First-principles data

Within r2SCAN, KMg₄As₃ (potassium magnesium arsenide) (#166) is found to have a lowest optical phonon at the zone centre (negative if imaginary) of 68.95 cm⁻¹. Within r2SCAN, BaCu2GeS4 (P3121) (at 1 GPa) is found to have a lowest optical phonon at the zone centre (negative if imaginary) of 48.76 cm⁻¹, a mean electronic relative permittivity of 7.033 and a long-wavelength refractive index (mean over directions) of 2.652.